First-principles data

r2SCAN run on NaBa2SrTi2Ta2O12 (R-3m) finished: maximum on-site magnetic moment = 0.25 μ_B, μ_0M = 0.00 T, absolute spin polarisation at the Fermi level = 0.00 %, min(E_non-FM) − E_FM = -9 meV per magnetic atom
r2SCAN run on ZrNbV3Mo (R3m) (remark: the magnetic order is undecided) finished: maximum on-site magnetic moment = 0.30 μ_B, μ_0M = 0.02 T, absolute spin polarisation at the Fermi level = 5 %, min(E_non-FM) − E_FM = 0.0 meV per magnetic atom
r²SCAN+U+rVV10 run on NiO2 (Pnnm) finished: maximum on-site magnetic moment = 0.77 μ_B, μ_0M = 0.00 T, absolute spin polarisation at the Fermi level = 100 %, min(E_non-FM) − E_FM = 50 meV per magnetic atom
r2SCAN run on NdGd3Ge4O14 (R-3m) (remark: 4f moments left out; the magnetic order is undecided) finished: maximum on-site magnetic moment = 6.80 μ_B, μ_0M = 0.32 T, min(E_non-FM) − E_FM = -3 meV per magnetic atom
r²SCAN+U run on Ti2O3 (C2/c) (remark: the magnetic order is undecided) finished: maximum on-site magnetic moment = 0.64 μ_B, μ_0M = 0.00 T
r2SCAN run on NaBa2CoN2 (P42/mnm) finished: maximum on-site magnetic moment = 1.61 μ_B, μ_0M = 0.18 T, min(E_non-FM) − E_FM = 2 meV per magnetic atom
r2SCAN run on Mn3Ni2Zn (P-3m1) finished: maximum on-site magnetic moment = 3.73 μ_B, μ_0M = 1.96 T, absolute spin polarisation at the Fermi level = 56 %, min(E_non-FM) − E_FM = 90 meV per magnetic atom
r2SCAN run on Os7RhSi8 (R3) finished: maximum on-site magnetic moment = 0.24 μ_B, μ_0M = 0.05 T, absolute spin polarisation at the Fermi level = 87 %
r2SCAN run on FeNiAl2 (Pmmm) finished: maximum on-site magnetic moment = 2.31 μ_B, μ_0M = 0.00 T, absolute spin polarisation at the Fermi level = 0.00 %, min(E_non-FM) − E_FM = -24.2 meV per magnetic atom
r²SCAN+U run on Pb2TiVO6 (Pmm2) finished: maximum on-site magnetic moment = 0.71 μ_B, μ_0M = 0.00 T, min(E_non-FM) − E_FM = -14 meV per magnetic atom
r²SCAN+rVV10 run on Ni2IrPt2 (C2/m) finished: maximum on-site magnetic moment = 0.87 μ_B, μ_0M = 0.49 T, absolute spin polarisation at the Fermi level = 29 %, min(E_non-FM) − E_FM = 21 meV per magnetic atom
r²SCAN+U run on Sr3LaAgMn2O9 (Cc) (remark: the magnetic order is undecided) finished: maximum on-site magnetic moment = 2.88 μ_B, μ_0M = 0.19 T, absolute spin polarisation at the Fermi level = 39 %, min(E_non-FM) − E_FM = -6 meV per magnetic atom